DFT (r2SCAN) predicts that Pd6FeCoAg4 (I4/mmm) (remark: not the ground state) has a crystallographic density D_x of 10.79 g/cc, an average distance from each atom to its closest neighbor of 2.709 Å, a unit-cell parameter a of 3.970 Å, a lattice parameter c of 23.15 Å, a mean interatomic distance between iron and its 12 nearest neighbouring atoms of 2.676 Å and a mean interatomic distance between cobalt and its 12 nearest neighbouring atoms of 2.676 Å.

PET-OMat-S (machine-learned potential) predicts that InAl3AsSb3 (R3m) has a formation energy per atom of -0.2 eV per atom.

rVV10 predicts that Sn2TiSe6 (C2/m) has a unit-cell parameter a of 13.53 Å, a lattice parameter b of 3.830 Å, a lattice parameter c of 9.132 Å, a crystallographic density D_x of 5.448 g/cc, an average distance from each atom to its closest neighbor of 2.681 Å and a lattice angle β of the conventional cell of 102.1 degrees.

LDA+SOC predicts that NbVB8 (C2/m) has a theoretical VBM–CBM gap of 0.0 eV.